Simulation summary

amorphous HfO2 with 6.7 OH per nm², surface Hf atom (bonded to 6 O; 1.7 Å below the adsorbate-free surface's top heavy atom) beside the adsorbed product of the step O-H* + O-Hf(NEtMe)3* → (O)2Hf(NEtMe)2* + HNEtMe (earlier: Hf(NEtMe)4 binds at O-H and loses NEtMe as HNEtMe), coverage 0.84 per nm² by r²SCAN+rVV10 (remark: one small patch, and a learned potential made the glass; the product may have lower forms) -> min. Hf-O bond distance 1.97 Å, maximum Hf–O bond length 2.31 Å